At the LAK level, SnSiGe2 (P-4m2, tetragonal) (remark: doubtful: it includes the strain energy of another functional's geometry) shows a mixing energy relative to SiGe and SnGe in the F-43m structure of 65.69 meV per atom.

At the rev-vdW-DF2 level, a nanosheet of HfSSe (C2/m, monoclinic) (2 monolayers) shows an electron effective mass m* of 0.34 mₑ.

According to rev-vdW-DF2, a nanosheet of 2H-tungsten ditelluride (2 monolayers) has a cleavage energy Ecl of 0.38 J m-2.

At the DFT (r2SCAN) level, a (10-10) slab of Cd3Se2Te (P63mc, hexagonal) (d_slab = 11.4 Å) shows an ionization energy of 5.56 eV.